Calculated properties

Y12Fe6Al in Im-3
functional: r2SCAN
plasma frequency: 1.68 eV
rms Fermi velocity: 1.79 ×10⁵ m/s
resistivity times mean free path: 32.8 ×10⁻¹⁶ Ω m²
spin polarisation of current: 0.0 %

YBi5 in Cmmm, #65
functional: r2SCAN+rVV10
interband ε2 (3 eV): 13
interband ε2 (5 eV): 6.1